{"compound": "Pd14CuBi", "space_group": "Amm2", "method": "r2SCAN", "average Pd Bader charge [e]": -0.07, "average Cu Bader charge [e]": 0.25, "average Bi Bader charge [e]": 0.71}
{"compound": "K3Ca2VF9", "space_group": "P-3m1", "method": "r2SCAN+U", "formation energy relative to the convex hull [meV atom⁻¹]": 23, "ρ [g/cm3]": 2.89}